Calculated properties

- low quartz (silica), C_Si-Kᵢ associate, lowest-energy configuration for each charge state: HSE (remark: the supercell may bias an open shell's anisotropy; depends on the cell's size; not checked against measurements) transition level above the valence band top at a hydrostatic volume change of -1.5% (+1/0) 5.223 eV, transition level above the valence band top at a hydrostatic volume change of +1.5% (+1/0) 4.943 eV, transition level above the valence band top at -2% biaxial strain in the (001) plane (+1/0) 5.429 eV, transition level above the valence band top at -1% strain under uniaxial stress along [100] in the most favourable orientation (+1/0) 5.198 eV, transition level above the valence band top at +1% strain under uniaxial stress along [100] in the most favourable orientation (+1/0) 5.008 eV
- diamond cubic silicon, Zn_Si-Fᵢ associate, lowest-energy configuration for each charge state: HSE (remark: the spin is unsure) transition level above the valence band top at a hydrostatic volume change of -1.5% (+1/0) 0.054 eV, transition level above the valence band top at a hydrostatic volume change of +1.5% (+1/0) 0.070 eV, transition level above the valence band top at +1% strain under uniaxial stress along [110] in the most favourable orientation (+1/0) 0.021 eV
- wurtzite AlN (P63mc), Be on Al's site next to Hf on Al's site, in its lowest form at each charge: HSE (remark: not checked against measurements) transition level above the valence band top at a hydrostatic volume change of -1.5% (0/-1) 5.391 eV, transition level above the valence band top at a hydrostatic volume change of +1.5% (0/-1) 5.316 eV, transition level above the valence band top at -2% biaxial strain in the (001) plane (0/-1) 5.547 eV, transition level above the valence band top at +2% biaxial strain in the (001) plane (0/-1) 5.137 eV, transition level above the valence band top at -1% strain under uniaxial stress along [100] in the most favourable orientation (0/-1) 5.388 eV, transition level above the valence band top at +1% strain under uniaxial stress along [100] in the most favourable orientation (0/-1) 5.307 eV
- monoclinic hafnium oxide (#14), N_O-S_O associate, lowest-energy configuration for each charge state: HSE (remark: its two charges lie on unlike sites or axes; not checked against measurements) transition level above the valence band top at a hydrostatic volume change of -1.5% (+1/-1) 2.931 eV, transition level above the valence band top at a hydrostatic volume change of +1.5% (+1/-1) 2.941 eV, transition level above the valence band top at -2% biaxial strain in the (001) plane (+1/-1) 3.068 eV, transition level above the valence band top at +2% biaxial strain in the (001) plane (+1/-1) 2.861 eV, transition level above the valence band top at -1% strain under uniaxial stress along [100] (+1/-1) 2.950 eV, transition level above the valence band top at +1% strain under uniaxial stress along [100] (+1/-1) 2.915 eV
- cubic MgO (magnesium oxide) (#225), Ni_Mg, lowest-energy configuration for each charge state: HSE (remark: the supercell may bias an open shell's anisotropy; not checked against measurements) transition level above the valence band top at a hydrostatic volume change of -1.5% (0/-1) 5.563 eV, transition level above the valence band top at a hydrostatic volume change of +1.5% (0/-1) 5.417 eV, transition level above the valence band top at -2% biaxial strain in the (001) plane in the most favourable orientation (0/-1) 5.420 eV, transition level above the valence band top at +2% biaxial strain in the (001) plane in the most favourable orientation (0/-1) 5.234 eV, transition level above the valence band top at -1% strain under uniaxial stress along [110] in the most favourable orientation (0/-1) 5.457 eV, transition level above the valence band top at +1% strain under uniaxial stress along [110] in the most favourable orientation (0/-1) 5.389 eV
- c-boron nitride, Be_B-C_B associate, lowest-energy configuration for each charge state: HSE (remark: the pair may not be bound; a charge isn't stable at this strain; not checked against measurements) transition level above the valence band top at a hydrostatic volume change of -1.5% (0/-2) 5.852 eV, transition level above the valence band top at -2% biaxial strain in the (001) plane in the most favourable orientation (0/-2) 5.798 eV, transition level above the valence band top at +2% biaxial strain in the (001) plane in the most favourable orientation (0/-2) 5.310 eV
- ordered Hf₀.₅Zr₀.₅O₂ (#7), C_O-Ga_Hf associate, alloy with ordered site occupancies, energetically preferred defect structure taken separately for each charge: HSE (remark: not checked against measurements) transition level above the valence band top at a hydrostatic volume change of -1.5% (+1/-3) 3.618 eV, transition level above the valence band top at a hydrostatic volume change of +1.5% (+1/-3) 3.556 eV, transition level above the valence band top at -2% biaxial strain in the (001) plane (+1/-3) 3.664 eV, transition level above the valence band top at +2% biaxial strain in the (001) plane (+1/-3) 3.514 eV, transition level above the valence band top at -1% strain under uniaxial stress along [100] (+1/-3) 3.569 eV, transition level above the valence band top at +1% strain under uniaxial stress along [100] (+1/-3) 3.599 eV
- zinc-blende ZnS (#216), Al_Zn-v_S associate, lowest-energy configuration for each charge state: HSE (remark: the pair may not be bound; not checked against measurements) transition level above the valence band top at a hydrostatic volume change of -1.5% (+3/+1) 1.005 eV, transition level above the valence band top at a hydrostatic volume change of +1.5% (+3/+1) 1.258 eV, transition level above the valence band top at -2% biaxial strain in the (001) plane in the most favourable orientation (+3/+1) 0.901 eV, transition level above the valence band top at +2% biaxial strain in the (001) plane in the most favourable orientation (+3/+1) 1.162 eV, transition level above the valence band top at -1% strain under uniaxial stress along [110] in the most favourable orientation (+3/+1) 1.033 eV, transition level above the valence band top at +1% strain under uniaxial stress along [110] in the most favourable orientation (+3/+1) 1.139 eV